First-principles data

When β-Si₃N₄(101̄0) with 4.5 NH₂ and 4.5 NH per nm², after replacing 0.8 NH₂ per nm² by Cl (A = 1.32 nm² per surface cell) is calculated with r²SCAN+rVV10 (remark: from a provisional projection), the average Cl–Si ICOHP of added Cl bonded to 1 Si is -6.63 eV and the average Cl–Si ICOBI of added Cl atoms coordinated to 1 Si is 0.75.